Calculated properties

tetragonal NbHfO4 [I-4m2, tetragonal], at p = 8 GPa
functional: WC
density of states within about 0.2 eV of the Fermi level: 0.738 states/eV per atom

Ca3W2N6 [I4/mmm]
functional: optB88-vdW
calculated band gap: 0.00 eV

tetragonal ScCd2Ge [P4/mmm, tetragonal]
functional: PBEsol
density: 7.358 g/cm³
mean distance to the nearest neighbour: 2.896 Å
lattice constant a: 4.096 Å
lattice constant c: 4.607 Å
mean distance from the Cd site to its 12 nearest neighbours: 3.020 Å

monoclinic PbAl2HgCl4 [C2/m, monoclinic]
functional: r²SCAN
volume: 26.3 Å³ per atom

CaVMnP2 [I-4m2]
functional: LDA
magnetic moment: 0.33 μB per atom

H4NF [P-43m], +1.5% shear strain between [110] and [001]
functional: PBEsol
lowest optical phonon at the zone centre (negative if imaginary): 232.4 cm⁻¹

tetragonal Au3Fe [I4/mmm, tetragonal]
functional: EAM (force field)
shear modulus (Hill average): 44.79 GPa
Young's modulus (Hill average): 124.1 GPa
elastic constant C11: 217.5 GPa
elastic constant C12: 164.9 GPa
elastic constant C13: 163.9 GPa
elastic constant C33: 211.3 GPa

tetragonal SnSiO4 [P-42_1m, tetragonal]
functional: evGW@r2SCAN
calculated band gap: 5.14 eV

tetragonal InCu2Au [I-4m2, tetragonal]
functional: PBEsol
elastic constant C44: 45.95 GPa
Drude plasma energy (mean over directions): 7.921 eV
Drude plasma energy (in the basal plane): 8.037 eV
Drude plasma energy (along c): 7.682 eV
resistivity times mean free path, ρλ (mean over directions): 8.958 10⁻¹⁶ Ω m²
resistivity times mean free path, ρλ (in the basal plane): 8.830 10⁻¹⁶ Ω m²

monoclinic Pd2Rb4As3P [Pm, monoclinic]
functional: r²SCAN
remark: doubtful
hole mass (harmonic mean over directions): 0.769 m_e

BaSrTe2 [R-3m], +1.5% uniaxial strain along [11-20]
functional: LDA
calculated band gap: 1.52 eV

monoclinic PbCO2Cl [C2/m, monoclinic], biaxially strained by +2% in the (010) plane, cell otherwise fixed
functional: r²SCAN
static dielectric constant: 26.2

orthorhombic GaRh5CoMo [Pmmm, orthorhombic]
functional: PBEsol+SOC
density of states within about 0.2 eV of the Fermi level: 0.795 states/eV per atom

tetragonal Co2IrTi3 [P4/mmm, tetragonal]
functional: PET-OMat-S (machine-learned potential)
remark: without LO-TO splitting
highest zone-center phonon: 279 cm⁻¹

orthorhombic AgCuSr2F8 [Fmmm, orthorhombic]
functional: LDA
remark: doubtful: it includes the strain energy of another functional's geometry
energy of mixing from SrAgF4 and SrCuF4 in the I4/mcm structure: 9.529 meV/atom

A15 vanadium-gallium [Pm-3n, cubic], ε_biax = -3% in the (001) plane
functional: PET-MAD-S 1.6 (machine-learned potential)
remark: without LO-TO splitting
highest zone-center phonon: 296 cm⁻¹

Sc2Co2MnFeGe4 [C222]
functional: PBEsol+DMFT
remark: not the ground state
calculated band gap: 0.00 eV

TaNbCo4Al6 [I4/mmm], +0.5% biaxial strain in the (100) plane
functional: PBEsol
remark: without LO-TO splitting
highest zone-center phonon: 390 cm⁻¹

monoclinic Tl2AgNaS2Se2 [C2, monoclinic]
functional: r²SCAN
mean distance from Ag to its 4 nearest neighbours: 2.615 Å
mean distance from Na to its 4 nearest neighbours: 2.773 Å

tetragonal GaInAu2Hf2 [P-4m2, tetragonal]
functional: HSE06
calculated band gap: 0.68 eV

trigonal Sr2H2O2ClBr [P3m1, trigonal]
functional: PBEsol
elastic Debye temperature: 260.6 K

CdHg3Se2STe [Cm]
functional: LDA
remark: doubtful: it includes the strain energy of another functional's geometry
formation energy: -0.27 eV per atom

cubic SnFeRuZr [F-43m, cubic], uniaxial strain ∥ [110]: +1.6%
functional: MACE-MPA-0 (machine-learned potential)
remark: without LO-TO splitting
highest zone-center phonon: 200 cm⁻¹

tetragonal Co2RuV [P4/mmm, tetragonal]
functional: HSE06
density of states within about 0.4 eV of the Fermi level: 0.545 states/eV per atom
highest zone-centre vibration of the computed cell: 318.7 cm⁻¹

KAg2AsCl6 [R-3]
functional: LDA
remark: doubtful
hole mass (harmonic mean over directions): 2.811 m_e

trigonal Al2In4AsSb5 [P3m1, trigonal], biaxially strained by +2% in the (0001) plane, cell otherwise fixed
functional: PET-OMat-S (machine-learned potential)
lowest optical phonon at the zone centre (negative if imaginary): 24.11 cm⁻¹

monoclinic AlGa2 [C2/m, monoclinic]
functional: PET-OMAD-S (machine-learned potential)
formation energy: 0.01 eV per atom

trigonal Pt3Ti3Ge2Si [P3m1, trigonal]
functional: HSE06
calculated band gap: 1.65 eV

monoclinic Zn2BeTe3 [Cc, monoclinic]
functional: PBEsol
density: 5.611 g/cm³
mean distance to the nearest neighbour: 2.496 Å
lattice constant a: 7.228 Å
lattice constant b: 12.55 Å
lattice constant c: 7.221 Å
β of the conventional cell: 109.2 °

tetragonal PdPtHf4 [P4/mmm, tetragonal], uniaxial strain ∥ [001]: -1.2%
functional: PBEsol
volume: 18.8 Å³ per atom

orthorhombic Zn6S5Se [Pmm2, orthorhombic]
functional: B1WC
calculated band gap: 2.81 eV

tetragonal InAu2Ca [P4/mmm, tetragonal]
functional: r²SCAN
lattice constant a: 4.751 Å
lattice constant c: 3.821 Å
density: 10.57 g/cm³
mean distance to the nearest neighbour: 3.048 Å